compound & space group & method & result \\
\hline
calcium nickel silicide (Ca3Ni2Si7) & Cmmm & DFT (r2SCAN) & V_zz at the Ni nucleus -1.79 ×10²¹ V/m²; electric field gradient asymmetry η at the nickel nucleus 0.39; magnitude of the Ni quadrupole coupling constant 6.99 MHz; highest pure quadrupole resonance frequency of nickel 3.58 MHz \\
promethium indium tin bromide (PmInSnBr6) & P-31c & r²SCAN+rVV10 & minimum promethium–bromine bond distance d_min 2.88 Å; minimum tin–bromine bond distance d_min 2.96 Å; minimum indium–bromine bond distance d_min 3.24 Å \\